Calculated properties

r2SCAN molecular dynamics run on alpha-cristobalite SiO2 (101) (chlorine coverage: 4.9 atoms/nm²), one impact of a neutral 25 eV Ar atom, θ = 0°, impact point 0.1 Å from the uppermost Si atom, impact parameter 0.79 Å to an Cl at +1.9 Å and 0.10 Å to an Si at 0 Å relative to the top, Ts = 0 K, depth positive below the highest host atom, negative above (remark: one trajectory, not a mean) finished: potential energy change at 357.5 fs = 10.50 eV
r2SCAN molecular dynamics run on initially bare monoclinic HfO2(-111), then modified (O replaced by S: 5.3 per nm²), recoil ejection of HfS from the surface, kick along the outward normal to the group HfS as a whole with ligands that it shared with its neighbours, which has 3 Hf-O, 2 Hf-S and 1 S-Hf bonds to the surface and whose Hf lies 1.44 Å below the highest atom, 1.31 nm² cell at 0 K, one trajectory after a recoil of 19.02 eV (remark: may be off, as the trajectory didn't conserve energy well) finished: potential energy change at 13.92 fs = 1.72 eV, potential energy change at 25.35 fs = 3.31 eV, potential energy change at 39.99 fs = 5.01 eV, potential energy change at 56.08 fs = 6.78 eV, potential energy change at 72.29 fs = 8.24 eV, potential energy change at 90.06 fs = 9.61 eV
r2SCAN molecular dynamics run on Si(100)-(2×1), with one Br on each dimer atom, one impact of a neutral 35 eV Ar atom, incident along the normal, aimed at a point 0.1 Å from the highest atom, which is Br, on a line that passes 0.10 Å from Br 2.1 Å above the top and 0.70 Å from Si at the top, slab at 0 K, depths below the host's highest atom, negative above it (remark: one trajectory, not a mean) finished: potential energy change at 39 fs = 4.79 eV, potential energy change at 51.3 fs = 5.30 eV, potential energy change at 93.2 fs = 14.11 eV, potential energy change at 680.1 fs = 10.51 eV
r2SCAN molecular dynamics run on initially bare Cu(111), then modified (added O: 13.7 per nm²), recoil ejection of Cu from the surface, kick along the outward normal to the Cu atom, which has 4 Cu-Cu and 2 Cu-O bonds to the surface and lies 0.93 Å below the highest atom, 0.66 nm² cell at 0 K, one trajectory after a recoil of 7.974 eV finished: potential energy change at 10.49 fs = 0.75 eV, potential energy change at 22.53 fs = 1.45 eV, potential energy change at 35.57 fs = 2.66 eV, potential energy change at 47.34 fs = 3.29 eV, potential energy change at 62.7 fs = 3.65 eV, potential energy change at 79.8 fs = 4.40 eV
r2SCAN molecular dynamics run on Mo(110) with 0.5 ML O in threefold hollows, (2×1), one impact of a neutral 50 eV Ar atom, incident at 55° from the normal, on a line that passes 1.28 Å from O 1.1 Å above the top and 1.56 Å from Mo at the top, slab at 0 K, depths below the host's highest atom, negative above it (remark: one trajectory, not a mean) finished: potential energy change at 145.4 fs = 11.82 eV, potential energy change at 350.6 fs = 8.43 eV